Simulation summary

Formula & Space group & Method & Formation energy [eV per atom] \\
\hline
monoclinic KEuPSe$_4$ & P2$_1$/m, monoclinic & HSEsol & -1.13 \\